Computed values

1. ordered WS1.5Te0.5 (space group C2/m), free-standing 2D crystal, number of layers: 2: r2SCAN+D3(BJ) electron affinity (EA) 3.36 eV
2. SrInSn4 (space group Immm), neutral Sr vacancy, 24-atom cell: r2SCAN density of states N(E) averaged over approximately EF ± 0.4 eV 0.433 states/eV per atom
3. CsNa2As (space group Pmmn), Cd replacing Na, site fraction 1/16: BLYP calculated energy gap between occupied and unoccupied states 0.000 eV
4. SrMgCu2Si2 (space group P-3m1), neutral H interstitial, 24 atoms per supercell: r2SCAN density of states N(E) averaged over approximately EF ± 0.4 eV 0.338 states/eV per atom
5. ScTiAg4 (space group P4/mmm): PBEsol total magnetic moment per atom 0.09 μB per atom
6. Ag4Al (space group I4/m), (110) surface, 9.0 Å film: LDA WF 4.49 eV
7. NbWO4 (space group I41md): PBEsol compression modulus 280 GPa
8. Mg3Y4Ru2 (space group P2/m), (110) surface, 6.8 Å film: AM05 WF 2.28 eV
9. Fe2Ni10AsP (space group I4/mmm): r2SCAN calculated bandgap 0.00 eV
10. Y3Ru3Ga8 (space group C2/m): r2SCAN a 13.17 angstrom, b-axis length 9.674 angstrom, unit-cell edge length c 4.165 angstrom
11. WAu19Sn4 (space group R3): r2SCAN density of states N(E) averaged over approximately EF ± 0.4 eV 0.349 states/eV per atom
12. Sr3YZn4 (space group P4/mmm), (110) surface, 7.9 Å film: PBEsol WF 3.00 eV
13. (10-10)-oriented UCoAl surface (space group P-62m), t_film = 11.2 Å: PBEsol (remark: doubtful) density of states N(E) averaged over approximately EF ± 0.2 eV 1.652 states/eV per atom, maximum atom-resolved spin moment 1.627 Bohr magnetons
14. ordered In0.75Ga0.25Sb (space group C2): WC density of states N(E) averaged over approximately EF ± 0.4 eV 0.440 states/eV per atom
15. (0001)-oriented Rh3Pt surface (space group P63/mmc), t_film = 4.4 Å: PBEsol+DMFT calculated bandgap 0.00 eV
16. SnAt2 (space group P63mc): r2SCAN average electron effective mass 0.21 m_0
17. Ta2CSb2 (space group R-3m), free-standing 2D crystal, number of layers: 3: HISS calculated bandgap 0.00 eV
18. Hf3S2Se3Te (space group Cm), neutral antisite Te on the Se sublattice (site 1 of 3), 27 atoms per supercell: optB88-vdW calculated largest energy gap near the Fermi level 0.210 eV, calculated energy gap between occupied and unoccupied states 0.210 eV
19. YZnSbO (space group P4/nmm), (100) surface, 4.0 Å film: PBEsol calculated bandgap 0.34 eV
20. (110)-oriented TiPd4 surface (space group I4/m), t_film = 4.4 Å: r2SCAN+SOC WF 4.72 eV
21. MgY2MnB (space group P4/mmm): r2SCAN spin polarisation near the Fermi level -22.03 %, G_VRH 50.54 GPa, E_Hill 120.2 GPa, C11 162.8 GPa, C12 8.46 GPa, C13 20.98 GPa
22. MoSiC2 (space group R3m): r2SCAN average volume per atom 11.6 Å³ per atom
23. Na6H2Cl3F (space group Cm): SevenNet-l3i5 (machine-learned potential) G_VRH 13.16 GPa, E_Hill 32.91 GPa, highest Γ-point phonon frequency of the simulation cell 794.5 1/cm, energy of mixing ΔE_mix (reference states: Na3HF2 and Na3HCl2, both in space group P-3m1) 31.98 meV atom⁻¹, Poisson's ratio (Voigt–Reuss–Hill average) 0.250, longitudinal sound speed in the polycrystalline material 4.506 km/s
24. (11-20)-oriented YSc2S3 surface (space group P-3m1), t_film = 3.7 Å: LDA calculated bandgap 0.00 eV
25. CsSnSb (space group C2/m): PBEsol density of states N(E) averaged over approximately EF ± 0.4 eV 0.199 states/eV per atom
26. TlSe-type InGaSe2 (space group I4/mcm), (100) surface, 4.1 Å film: r2SCAN+SOC (remark: doubtful: it includes the strain energy of another functional's geometry) surface formation energy 0.30 J m⁻²
27. luzonite (Cu3AsS4), Mo replacing As, site fraction 1/4: PBEsol substitution energy -1.04 eV
28. Cs2Pb2STe2 (space group C2/m), neutral antisite Pb on the S sublattice, 28 atoms per supercell: PBEsol calculated largest energy gap near the Fermi level 0.263 eV, calculated energy gap between occupied and unoccupied states 0.263 eV
29. RhTeBr, free-standing 2D crystal: r2SCAN electron affinity (EA) 4.36 eV
30. Cu2MoCl6 (space group R-3), free-standing 2D crystal, layer count 1: HSE06+D3(BJ) (remark: doubtful) electron affinity (EA) 6.15 eV
31. (010)-oriented Sn3Si6C surface (space group Imm2), t_film = 5.9 Å: optB88-vdW (remark: doubtful: it includes the strain energy of another functional's geometry) surface formation energy 1.10 J m⁻²
32. Ba2PbF6 (space group Immm): PET-MAD-S 1.6 (machine-learned potential) average volume per atom 19.0 Å³ per atom